DFT results

- Sc-doped β-Ga₂O₃ (C2/m, 4.17% of Ga sites substituted, 1.6×10²¹ cm⁻³), neutral dopants periodically arranged on C_s sites with 6-fold oxygen coordination, undoped lattice constants from r2SCAN, SOC omitted: TASK on r2SCAN geometries (remark: not checked against measurements) center of the conduction-band Sc d level relative to the valence band edge 6.63 eV, E_min − E_VBM for the Sc d level in the conduction band 6.33 eV, energy above the valence band edge of the top of the Sc d level in the conduction band 6.89 eV, occupancy of the Sc d level in the conduction band 0.0 %, Sc weight (Sc d level in CB) 72 %
- a-InGaZnO₄ (low density, 4.75 g/cc), Ga atom (bonded to 3 O; to 4 O without the defect; 2.47 Å from the defect) at an O vacancy (charge +2; the missing O was bonded to 1 Ga and 2 Zn; nearest metals Ga at 2.5 Å, Zn at 2.8 Å, Zn at 2.9 Å, In at 3.0 Å and Ga at 3.7 Å): LAK on r2SCAN geometries (remark: such values missed their lab check; a learned potential made the glass) quadrupole interaction constant C_Q of the ⁷¹Ga nucleus 56.6 MHz
- a-HfO₂ slab with 6.7 surface OH per nm², reaction C4H10N* + H* → BuNH2 at a full inhibitor layer of butylamine (bound by BuNH2 + OH* → C4H10N* + H2O; 4.2 per nm²), cell footprint 1.19 nm²: transition-state theory on HSE06-D3(BJ)//r2SCAN+rVV10 (remark: r2SCAN+rVV10 missed its lab check on layers' densities and losses; one patch of a glass that a learned potential made) Arrhenius E_a,fwd at 250 °C 0.61 eV, log10 of the forward rate constant in s⁻¹ at 250 °C 6.7, base-10 logarithm of the reverse rate coefficient in s⁻¹ at 250 °C 8.9, activation energy from the local Arrhenius slope for gaseous product desorption at 250 °C 0.77 eV, common logarithm of k_des in s⁻¹ for the volatile product at 250 °C 10.7
- heavily doped InAs (F-43m) with 3.12% substitution of As by Se ([Se] = 5.6×10²⁰ cm⁻³), neutral dopants in a periodic supercell, lattice constants fixed at the undoped r2SCAN+rVV10 values, without SOC: TASK on r2SCAN geometries (remark: not checked against measurements; the sampled k-points may miss some valleys) Fermi level position above the CBM 1.263 eV
- gaseous TiI3: ωB97M-V//PBE0-D3(BJ) spin multiplicity 2S+1 of the electronic ground state 2
- H₂O* + Cl* → HCl* + OH* on the Si-terminated PtSi(011) surface (b < a < c): RPBE//rev-vdW-DF2 (remark: not checked against measurements) reaction energy relative to isolated adsorbed species, without coadsorbate interactions 0.29 eV
- first transition state in the aqueous cleavage of the Ge-Cl bond of Ge(OH)3-Cl by acid hydrolysis with H3O⁺, 3 further explicit waters, etchant at 1 mol/L, associative path; at this point: Ge-O forms: ωB97M-V/SMD//B3LYP-D4 Wiberg bond index of the Ge–Cl bond to the leaving group 0.84, intrinsic atomic orbital (IAO) charge on the Ge center 1.62 e, charge of the departing Cl atom in the intrinsic atomic orbital basis -0.35 e, Wiberg bond order of the Ge–O bond being formed 0.11
- La-doped rutile TiO₂ with 2 La replacing Ti and 1 O vacancy per 8 formula units, +2% biaxially strained (001) film, most favorable arrangement found, P1 structure, a ≤ b in the ideal rutile setting, single-domain fixed-strain response at 0 K: r2SCAN+rVV10 with PBEsol's Born charges and ε∞ (remark: this method missed its lab check; the rutile cell is partly reconstructed; undoped rutile TiO2 comes out much too soft) large-signal out-of-plane permittivity over ±1 MV/cm 29.4, electric-field-induced polarisation at 1 MV/cm along the stiffer of the two film-normal directions 2.43 μC/cm2, ESD (1 MV/cm, field normal to film, stiffer sense) 1.20 J/cm³
- surface reaction CH₃NHCH₂CH_ads → CH₃NCH₂CH_ads + H_ads on NiSi(111), Ni/Si termination: r2SCAN+rVV10//rev-vdW-DF2 (remark: the same calculation in rev-vdW-DF2 missed its lab check; the surface itself rearranges; the barrier may be far too high, as the path may not begin at the reactant's lowest pose) barrier height from the adsorbed reactant to the transition state 1.06 eV
- α-Al2O3 (R-3c), As on Al's site, charge +1, spin 1/2, about C3 symmetry, nucleus: Al with 6 O at 1.83 to 1.98 Å, 3.53 Å from the atom with the most spin, mean of 3 alike: PBEsol on HSE06 geometries (remark: this charge is never the stable one; the isotropic part lacks core polarization) ²⁷Al isotropic hyperfine coupling constant 2.19 MHz, axial hyperfine coupling constant b of ²⁷Al with A∥ = a + 2b 0.75 MHz
- single Re atom on freestanding pristine monolayer 1H-MoTe₂, at the energy maximum along the penetration reaction coordinate: r2SCAN+rVV10 energy cost of deforming the sheet 1.52 eV
- D022 NbPd₃ (I4/mmm, #139): DFT (r2SCAN) (remark: not checked against measurements) total EPC strength λ 0.255, transport electron-phonon coupling constant λ_tr along a 0.249, λ_tr,c 0.238, logarithmic average phonon frequency ω_log 16.8 meV
- reaction Si₂HCl₅(g) → Si(SiCl₃)Cl₂(g) + H(g), parent molecule: pentachlorodisilane: ωB97M-V//ωB97X-D3(BJ) (remark: not checked against measurements) D_0 3.75 eV
- perovskite SrTiO₃:Ba (5 Ba_Sr per 8 f.u.), Cm structure, one quasi-random supercell, no external stress, pseudo-cubic axes a, b, c from shortest to longest: DFT (LDA) (remark: not checked against measurements; the cell is polar, so this may be a frozen ferroelectric's response; omits the quantum motion that keeps real SrTiO3 non-polar; includes local shifts around the defects) P_ionic from formal oxidation states 13.9 μC/cm2
- titanium disilicide (Fddd, #70), freestanding NW (wire axis ∥ [001], D = 0.56 nm), a < b < c setting, 15 atoms per wire unit cell, composition Ti₅Si₁₀: DFT (r2SCAN) (remark: partly reconstructed from the ideal cut; magnetic here, unlike the bulk, perhaps spuriously) smeared DOS at E_F (Fermi level inside the gap) 0.0263 states/(eV atom)
- indium gallium oxide (amorphous, 3 In per 1 Ga), O atom (bonded to 3 In; 3.26 Å from the defect) at an O vacancy holding one H (charge +1; as H on metal; the missing O was bonded to 1 In and 2 Ga; nearest metals Ga at 2.1 Å, In at 2.3 Å, Ga at 2.7 Å, Ga at 3.3 Å and In at 3.5 Å): LAK on r2SCAN geometries (remark: such values missed their lab check; a learned potential made the glass) ¹⁷O QCC (C_Q) 5.45 MHz